Computed values

compound; space group; functional; remark; result
K3Pd8Hg; R-3m; r2SCAN; the magnetic order is undecided; "max. atomic moment 0.19 μB; volume magnetization μ_0M 0.04 T; magnitude of the spin polarisation P at the Fermi energy 15 %; FM stabilisation energy against the most favourable competing order 0.2 meV per magnetic atom"
Ba7Cu8PtSi16O48; P1; HSE06; the magnetic order is undecided; "max. atomic moment 0.74 μB; volume magnetization μ_0M 0.00 T; FM stabilisation energy against the most favourable competing order -2 meV per magnetic atom"
Mn2InN; I4/mmm; r2SCAN; -; "max. atomic moment 3.44 μB; volume magnetization μ_0M 0.00 T; magnitude of the spin polarisation P at the Fermi energy 0.00 %; FM stabilisation energy against the most favourable competing order -258 meV per magnetic atom"
In8Ga6MoSiF32; C2/m; r2SCAN; -; "max. atomic moment 2.06 μB; volume magnetization μ_0M 0.00 T; FM stabilisation energy against the most favourable competing order -1 meV per magnetic atom"
Ni16Si7PoO32; R3m; r2SCAN+U; the magnetic order is undecided; "max. atomic moment 1.69 μB; volume magnetization μ_0M 0.26 T; FM stabilisation energy against the most favourable competing order -4 meV per magnetic atom"
Cs4Mo4(NSO3)(SO4)7; P1; r2SCAN+U; the magnetic order is undecided; "max. atomic moment 1.80 μB; volume magnetization μ_0M 0.17 T; FM stabilisation energy against the most favourable competing order 0.0 meV per magnetic atom"
Ca2FeCr2TiO8; Pmn21; r2SCAN; the magnetic order is undecided; "max. atomic moment 3.60 μB; volume magnetization μ_0M 0.16 T; magnitude of the spin polarisation P at the Fermi energy 100 %; FM stabilisation energy against the most favourable competing order -45 meV per magnetic atom"
Sc3AsSe; P4/nmm; r2SCAN; the magnetic order is undecided; "max. atomic moment 0.31 μB; volume magnetization μ_0M 0.05 T; magnitude of the spin polarisation P at the Fermi energy 15 %; FM stabilisation energy against the most favourable competing order 1 meV per magnetic atom"